Computed values

Crystal  Symmetry  System  Method  Remark  Result
Ga$_3$La$_2$Mn  P6$_3$/mmc  -  PBE  -  length of lattice vector a 5.861 angstrom; unit-cell parameter c 8.694 angstrom
Mo$_2$W  P$\bar{3}$m1  +1% biaxial strain parallel to (0001)  r2SCAN  without LO-TO splitting  maximum zone-center phonon frequency (no LO-TO splitting) 234 cm^-1